| Formula | System | Method | Remark | Total electron-impact ionization cross section at 12 eV [Å²] | Total electron-impact ionization cross section at 15 eV [Å²] | Total electron-impact ionization cross section at 20 eV [Å²] | Total electron-impact ionization cross section at 30 eV [Å²] | Total electron-impact ionization cross section at 50 eV [Å²] | Total electron-impact ionization cross section at 70 eV [Å²] |
|---|---|---|---|---|---|---|---|---|---|
| gaseous La(OH)3 | name: trihydroxolanthanum | binary-encounter-Bethe (BEB) theory on G0W0 levels//ωB97X-D3(BJ) | not checked against measurements | 0.707 | 2.22 | 4.73 | 8.06 | 11.4 | 12.3 |
| gaseous N2H2 | name: diazene | binary-encounter-Bethe (BEB) theory on G0W0 levels//ωB97X-D3(BJ) | not checked against measurements | 0.164 | 0.464 | 1.27 | 2.60 | 3.88 | 4.26 |
| gaseous NbCl4(OtBu) | name: (tert-butoxo)tetrachloroniobium | binary-encounter-Bethe (BEB) theory on G0W0 levels//ωB97X-D3(BJ) | not checked against measurements | 0.618 | 4.05 | 11.4 | 21.4 | 29.4 | 31.0 |
| gaseous ZnClBr | name: bromochlorozinc | binary-encounter-Bethe (BEB) theory on G0W0 levels//ωB97X-D3(BJ) | not checked against measurements | 0.185 | 1.73 | 4.14 | 7.31 | 9.76 | 10.2 |
| gaseous TiF4(py) | name: tetrafluoro(pyridine)titanium | binary-encounter-Bethe (BEB) theory on G0W0 levels//ωB97X-D3(BJ) | not checked against measurements | 0.228 | 1.22 | 4.92 | 11.2 | 17.4 | 19.6 |
| gaseous Si(SiMe3)Cl3 | name: trichloro(trimethylsilyl)silane | binary-encounter-Bethe (BEB) theory on G0W0 levels//ωB97X-D3(BJ) | not checked against measurements | 0.482 | 3.32 | 9.86 | 18.6 | 25.1 | 26.0 |
| gaseous SbBr3 | name: antimony tribromide | binary-encounter-Bethe (BEB) theory on G0W0 levels//ωB97X-D3(BJ) | not checked against measurements | 1.08 | 4.29 | 8.87 | 14.2 | 17.4 | 17.3 |
| gaseous CCl3I | name: trichloroiodomethane | binary-encounter-Bethe (BEB) theory on G0W0 levels//ωB97X-D3(BJ) | not checked against measurements | 0.738 | 3.20 | 7.33 | 12.7 | 16.7 | 17.1 |
| gaseous RuCl2 | name: ruthenium dichloride | binary-encounter-Bethe (BEB) theory on G0W0 levels//ωB97X-D3(BJ) | not checked against measurements | 0.334 | 2.22 | 5.30 | 9.10 | 11.9 | 12.4 |
| gaseous GeCl3(OEt) | name: trichloro(ethoxy)germane | binary-encounter-Bethe (BEB) theory on G0W0 levels//ωB97X-D3(BJ) | not checked against measurements | 0.0484 | 2.02 | 6.68 | 13.3 | 18.8 | 19.9 |
| gaseous CHFBrI | name: bromofluoroiodomethane | binary-encounter-Bethe (BEB) theory on G0W0 levels//ωB97X-D3(BJ) | not checked against measurements | 0.836 | 2.75 | 5.56 | 9.29 | 12.0 | 12.4 |
| gaseous NbCl4(OSiMe3) | name: tetrachloro(trimethylsiloxo)niobium | binary-encounter-Bethe (BEB) theory on Hartree-Fock orbitals with an ωB97M-V threshold | not checked against measurements | 0.189 | 2.32 | 8.85 | 18.1 | 25.9 | 27.6 |
| gaseous LaCl3(CO) | name: carbonyltrichlorolanthanum | binary-encounter-Bethe (BEB) theory on G0W0 levels//ωB97X-D3(BJ) | not checked against measurements | 0.446 | 3.45 | 7.71 | 13.4 | 17.9 | 18.7 |
| gaseous CrO2(OH)(OiPr) | name: hydroxo(isopropoxo)dioxochromium | binary-encounter-Bethe (BEB) theory on Hartree-Fock orbitals with an ωB97M-V threshold | not checked against measurements; its ionization threshold is unsure | 0.105 | 0.625 | 3.33 | 8.32 | 13.3 | 15.0 |
| gaseous SnF3(NH2) | name: amidotrifluorotin | binary-encounter-Bethe (BEB) theory on G0W0 levels//ωB97X-D3(BJ) | not checked against measurements | 0.0137 | 0.249 | 1.78 | 4.62 | 7.53 | 8.61 |
| gaseous NbF4(NHtBu) | name: (tert-butylamido)tetrafluoroniobium | binary-encounter-Bethe (BEB) theory on G0W0 levels//ωB97X-D3(BJ) | not checked against measurements | 0.151 | 1.13 | 5.31 | 12.3 | 18.9 | 21.1 |